With rev-vdW-DF2//r2SCAN+rVV10, we obtain for bis(ethylcyclopentadienyl)ruthenium adsorbed on a full inhibitor layer of aniline (bound by aniline + OH* → C6H6N* + H2O; 4.5 per nm²), less one molecule per cell, on amorphous Al₂O₃ with 7.2×10¹⁴ OH/cm² (1.11 nm² cell) (remark: not checked against measurements; crowded by its periodic images; one patch of a glass that a learned potential made; the slab has a lower form) a molecular adsorption energy (negative if bound) of -0.66 eV. Calculations on one W atom on free-standing pristine monolayer 1T-HfSe2 (where it lands) with r2SCAN+rVV10 (remark: this method missed its lab check) yield an absolute out-of-plane displacement from the sheet mid-plane of 2.14 Å. With RPBE, we obtain for titanium-vacancy-assisted migration of titanium-site magnesium in hcp Ti (path: the lowest for long-range travel within one plane) a migration energy barrier of 0.63 eV. Calculations on surface decomposition of CO₂* to CO* + O* on the Al termination of RuAl(100) with rev-vdW-DF2 (remark: this method missed its lab check) yield an Ea from the adsorbed reactant of 0.96 eV and an energy of the activated complex relative to the reactant in the gas phase of -0.71 eV. With ωB97X-D3(BJ), we obtain for gaseous Htfac (name: trifluoroacetylacetone (enol)) a shortest carbon–hydrogen bond length of 1.089 Å and a largest carbon–hydrogen bond length of 1.102 Å. With PBEsol (partly with r2SCAN force constants) + T-matrix and Boltzmann transport, we obtain for the P(Mg) defect in rock salt MgO (charge +1, no free-carrier scattering, 1e20 defects/cm³) (remark: the same calculation in r2SCAN missed its lab check on dopants that give free carriers; the defect's scattering is probably a little low) a mean phonon scattering rate at 2 THz due solely to defect-induced IFC changes of 0.60 ns⁻¹, a mean phonon scattering rate at 3 THz due solely to defect-induced IFC changes of 3.0 ns⁻¹, a mean phonon scattering rate at 4 THz due solely to defect-induced IFC changes of 9.2 ns⁻¹, a mean phonon scattering rate at 6 THz due solely to defect-induced IFC changes of 82 ns⁻¹, a mean phonon scattering rate at 8 THz due solely to defect-induced IFC changes of 130 ns⁻¹ and a mean phonon scattering rate at 12 THz due solely to defect-induced IFC changes of 170 ns⁻¹. With ωB97X-D3(BJ), we obtain for gaseous TaCl4(NHtBu)⁺ (doublet, cation of: (tert-butylamido)tetrachlorotantalum) (remark: the ion is at best metastable) a net atomic charge of tantalum in the Hirshfeld scheme of 0.67 e, an algebraically smallest Hirshfeld charge of an individual chlorine atom of -0.07 e, a maximum Hirshfeld partial charge among the Cl atoms of 0.01 e, a Hirshfeld charge on the tert-butylamido ligand of 0.45 e, a Hirshfeld spin population on the Ta atom of -0.01 and a least positive Hirshfeld spin population of any chlorine atom of 0.00. With r2SCAN+rVV10, we obtain for the reaction Si-O + HBr → Si-Br + H-O of one molecule with one Si-O bond in SiO₂ in the amorphous state (at one 1.62 Å bond picked as typical, with the attacked Si bonded to 4 O, and the leaving O to 2 Si at an angle of 128° to the bond, in the product) (remark: a learned potential made the glass) a partial charge of the attacked silicon from Bader analysis of 3.13 e, an atoms-in-molecules (AIM) net charge of the leaving oxygen of -1.49 e, a Bader effective charge of the Br atom originating from the molecule of -0.66 e and a Bader charge q(H) of the transferred atom of 0.67 e. Calculations on the Mo(Be) defect in wurtzite BeO (P6₃mc) with r2SCAN meta-GGA (remark: the spin is unsure) yield a number of unpaired electrons in the +4 charge state of 0.0, a number of unpaired electrons in the +3 charge state of 1, a number of unpaired electrons in the +2 charge state of 2, a number of unpaired electrons in the -1 charge state of 5, a number of unpaired electrons in the -2 charge state of 2 and a number of unpaired electrons in the -3 charge state of 1. With r2SCAN+rVV10, we obtain for the reaction Hf(OtBu)4 → C16H35HfO4* + H* (by C-H scission; Hf(OtBu)4 = tetrakis(tert-butoxo)hafnium) on bare C54-TiSi2(001) (1.57 nm² cell) (remark: not checked against measurements; the slab has a lower form) a reaction energy with the products still adsorbed, referenced to the separated reactants of -2.85 eV. With ωB97M-V/SMD//B3LYP-D4, we obtain for the intermediate in the aqueous oxidation of the Si-Si bond of Si(SiH3)(OH)2-SiH3 (a cluster model of silicon) by H2O2 with HF (3 further explicit waters, etchant at 1 mol/L, its parts already together, multistep oxidation; at this point: adduct) a Wiberg bond index of the Si–Si bond to the leaving group of 0.88, a central Si atomic charge (IAO) of 1.11 e and an IAO charge on the leaving Si of 0.29 e. With transition-state theory on ωB97M-V//r2SCAN+rVV10, we obtain for the reaction [C4H10O3P]H* + Hf(NMe2)4 → [C4H10O3P]Hf(NMe2)3* + HNMe2 (Hf(NMe2)4 = tetrakis(dimethylamido)hafnium) at a full inhibitor layer of butylphosphonic acid (bound by BuPO3H2 + OH* → PC4H10O3* + H2O; 4.5 per nm²), less one molecule per cell, on hydroxylated (1̄11) surface of monoclinic ZrO₂, with 4.5 bridging OH groups per nm² (1.33 nm² cell, gas at 10 Pa) (remark: not checked against measurements; a chelated product may be lower; from a constrained structure, not a true saddle; the reference layer relaxed to a lower form; the top may be a constrained point on the way into the layer; with estimated vibrations) a log10 of the reverse rate constant in s⁻¹ at 250 °C of -0.4. Calculations on the reaction CH2C(C)NC* → CH2CC* + CN* on Co/Si-terminated CoSi(100) with harmonic transition-state theory on optB88-vdW//rev-vdW-DF2 (remark: the same calculation in rev-vdW-DF2 missed its lab check on barriers) yield a log10(kf/s⁻¹) at 200 °C of 4.5, a log10(kf/s⁻¹) at 300 °C of 6.2, a log10(kf/s⁻¹) at 400 °C of 7.5 and a lg(k_rev/s⁻¹) at 300 °C, site-normalised, unit coverages of 9.4. With rev-vdW-DF2//r2SCAN+rVV10, we obtain for the reaction [C7H5O]* + HfCl4 → Cl* + [C7H5O]HfCl3* at a full inhibitor layer of benzaldehyde (bound by benzaldehyde → C7H5O* + ½ H2; 2.5 per nm²) on clean Ru(0001) surface (1.57 nm² cell) (remark: not checked against measurements) a reaction energy with the products still adsorbed, referenced to the separated reactants of -1.02 eV. Calculations on Si₂Cl₆(ads) → 2 SiCl₃(ads) on NbSi₂(101̄2) with Si termination with RPBE//rev-vdW-DF2 (remark: the path may rise further; only an estimate, as no saddle converged; the reactant is unbound in this method, so this means little) yield an Ea from the adsorbed reactant of 0.64 eV. With ωB97M-V//ωB97X-D3(BJ), we obtain for the metathesis reaction Zn(CH₃)₂ + SiH₂Cl₂ → Zn(CH₃)Cl + SiH₂ClCH₃ in the gas phase (remark: not checked against measurements) a singlet TS enthalpy relative to isolated reactants (T = 298 K) of 95.3 kJ/mol.